a-SiO2 slab with 4.1 surface OH per nm², reaction O-H* + RuCpEt(CO)2 → O-RuEt(CO)2* + CpH (RuCpEt(CO)2 = dicarbonyl(cyclopentadienyl)(ethyl)ruthenium) at a full inhibitor layer of bis(dimethylamino)dimethylsilane (bound by SiMe2(NMe2)2 + H* → SiC4H12N* + C2H7N; 2.1 per nm²), lateral cell area: 1.45 nm² by r2SCAN+rVV10 (remark: not checked against measurements; an unconfirmed saddle; one patch of a glass that a learned potential made; the slab has a lower form) -> transition-state energy (relative to the separated reactants) 1.60 eV, activation barrier (from the adsorbed state) 2.38 eV, shift of the transition-state energy by the inhibitor (inhibited less uninhibited surface, each at its best site) 1.11 eV
clean Ru(0001), bis(hexafluoroacetylacetonato)copper adsorbed on a full inhibitor layer of (dimethylamino)trimethylsilane (bound by SiMe3(NMe2) → SiC5H14N* + ½ H2; 1.9 per nm²), lateral cell area: 1.57 nm² by r2SCAN+rVV10 (remark: the adsorbed precursor is ionized, so this holds only at about one per cell) -> shortest distance from the molecule's F to an inhibitor's H 2.40 Å, height of the precursor's Cu above the undisturbed layer's top heavy atom 2.1 Å, net Bader charge of the adsorbed molecule -0.52 e
a-HfO2 slab with 6.7 surface OH per nm², reaction [CH3S]* + HfCl4 → Cl* + [CH3S]HfCl3 at a full inhibitor layer of methanethiol (bound by MeSH + OH* → CH3S* + H2O; 3.3 per nm²), 1.19 nm² surface unit cell, gas-phase pressure of 10 Pa by transition-state theory on r2SCAN+rVV10 (remark: not checked against measurements; from a constrained structure, not a true saddle; in the adsorbed product the ligand only bridges to the surface; one patch of a glass that a learned potential made; the constraint may raise the top; the products lie above the transition state; with estimated vibrations) -> log10 of the net rate per site in s⁻¹, ignoring competing reactions (150 °C) 0.2, log10 of the net rate per site in s⁻¹, ignoring competing reactions (250 °C) 2.7, log10 of the net rate per site in s⁻¹, ignoring competing reactions (350 °C) 2.8
clean TiN(100), reaction [C3H3N2]* + Ru(tmm)(CO)3 → [C3H3N2]Ru(tmm)(CO)2* + CO (Ru(tmm)(CO)3 = tricarbonyl(trimethylenemethane)ruthenium) at a full inhibitor layer of imidazole (bound by imidazole → C3H3N2* + ½ H2; 3.9 per nm²), 1.78 nm² surface unit cell, gas-phase pressure of 10 Pa by transition-state theory on optB88-vdW//r2SCAN+rVV10 (remark: not checked against measurements; a higher saddle may lie on the way; from a constrained structure, not a true saddle; its electronic state is in doubt; other bonds change too; the top may be a constrained point on the way into the layer; with estimated vibrations) -> log10 of the reverse rate constant in s⁻¹ (250 °C) 5.0, log10 of the reaction probability per collision (250 °C) -13.4
bare W(110), reaction Hf(NMe2)4 → C8H23HfN4* + H* (by C-H scission; Hf(NMe2)4 = tetrakis(dimethylamido)hafnium) at a full inhibitor layer of 1-hexene (bound by BuCHCH2 → C6H11* + ½ H2; 3.4 per nm²), 1.48 nm² cell by rev-vdW-DF2//r2SCAN+rVV10 (remark: not checked against measurements; the inhibitors move aside, over an unknown barrier) -> transition-state energy (relative to the separated reactants) 0.91 eV, activation barrier (from the adsorbed state) 1.69 eV, shift of the transition-state energy by the inhibitor (inhibited less uninhibited surface, each at its best site) 3.95 eV, reaction energy (from the separated reactants to the adsorbed products) 0.11 eV
clean Cu(111), reaction [C4H9S]* + TiI4 → I* + [C4H9S]TiI3 at a full inhibitor layer of butanethiol (bound by BuSH → C4H9S* + ½ H2; 6.1 per nm²), lateral cell area: 1.48 nm² by r2SCAN+rVV10 (remark: not checked against measurements; the separated products may be too high) -> reaction energy (from the separated reactants to the separated products) 0.30 eV